DFT results

1. Mo2RhIr (Pmm2): DFT-r2SCAN density of states at the Fermi level 0.69 per eV per atom